First-principles data

DFT (r2SCAN) run on trigonal ordered Rb0.5Na1.5Te [#164], in the RbAg3Te2 lattice finished: lowest zone-centre optic mode frequency (negative when imaginary) = -125.2 cm^-1, mean electronic dielectric constant ε∞ = 4.620, n_avg (long-wavelength limit, mean over directions) = 2.150
PET-MAD-S 1.6 (machine-learned potential) run on monoclinic Cu2CdPbS2Se2 [#5], [010], [100] shear strain component = +1.2% finished: lowest zone-centre optic mode frequency (negative when imaginary) = 55.05 cm^-1
hybrid DFT (HSE06) run on tetragonal VPdNi2Ge2 [#99] finished: lowest zone-centre optic mode frequency (negative when imaginary) = 97.28 cm^-1
DFT (r2SCAN) run on Nb3Ru [Fm-3m], at 15 GPa finished: lowest zone-centre optic mode frequency (negative when imaginary) = 219.4 cm^-1
PET-OMat-S (machine-learned potential) run on tetragonal Hf2MnFeRu4 [#139], in the Ta2MnFeRu4 lattice finished: lowest zone-centre optic mode frequency (negative when imaginary) = 80.23 cm^-1
SevenNet-l3i5 (machine-learned potential) run on SrCuGa2Sn [Imm2] finished: lowest zone-centre optic mode frequency (negative when imaginary) = 48.89 cm^-1
DFT (PBEsol) run on SrNiTeO6 [P312], +1.2% biaxial strain in the (0001) plane finished: lowest zone-centre optic mode frequency (negative when imaginary) = 122.3 cm^-1
DFT (PBEsol) run on PdNi2Tl [P4/mmm] finished: lowest zone-centre optic mode frequency (negative when imaginary) = 98.52 cm^-1
hybrid DFT (HSE06) run on tetragonal Ba2Ag2SeTeH2 [#99], in the Ba2Ag2SeTeF2 lattice finished: lowest zone-centre optic mode frequency (negative when imaginary) = 47.84 cm^-1
GFN1-xTB (tight binding) run on Al4NP2As [R3m] finished: lowest zone-centre optic mode frequency (negative when imaginary) = 49.45 cm^-1
DFT (PBEsol) run on tetragonal Fr4Na4Te3Se [#107], uniaxial strain ε = +3% along [110] finished: lowest zone-centre optic mode frequency (negative when imaginary) = 26.26 cm^-1
DFT (r2SCAN) run on YLaInSn [F-43m] finished: lowest zone-centre optic mode frequency (negative when imaginary) = 103.7 cm^-1
DFT (PBEsol) run on orthorhombic Al4TiGeO10 [#38] finished: lowest zone-centre optic mode frequency (negative when imaginary) = 164.5 cm^-1, mean electronic dielectric constant ε∞ = 3.800, n_avg (long-wavelength limit, mean over directions) = 1.950
hybrid DFT (HSE06) run on orthorhombic B5N3PAs [#44], [001], [100] shear strain component = +2.25% finished: lowest zone-centre optic mode frequency (negative when imaginary) = 184.2 cm^-1
PET-OMat-S (machine-learned potential) run on orthorhombic RuNiGaMg [#47] finished: lowest zone-centre optic mode frequency (negative when imaginary) = 114.7 cm^-1
DFT (r2SCAN) run on CuAu-ordered Ga0.5Al0.5N [#115] finished: lowest zone-centre optic mode frequency (negative when imaginary) = 258.7 cm^-1, lattice contribution to the thermal conductivity normal to the c axis at 300 K = 161.6 W m-1 K-1, isotopically pure lattice thermal conductivity κ_pure at 300 K, averaged over x, y and z = 157.6 W m-1 K-1